Simulation summary

crystal & system & functional & remark & average a-axis dynamical effective charge of tantalum [e] & mean tantalum dynamical effective charge along the b axis [e] & average Born effective charge of Ta along the c axis [e] & average a-axis dynamical effective charge of zirconium [e] & mean zirconium dynamical effective charge along the b axis [e] & average Born effective charge of Zr along the c axis [e] \\
\hline
perovskite SrZrO$_{3}$ supercell of 8 formula units with 1 Zr replaced by Zn and another 2 by Ta & lowest arrangement found, stress-free, space group P-1, pseudocubic axes a ≤ b ≤ c & PBEsol on r2SCAN+rVV10 geometries & not checked against measurements & 7.09 & 6.71 & 6.69 & 5.92 & 6.00 & 5.99 \\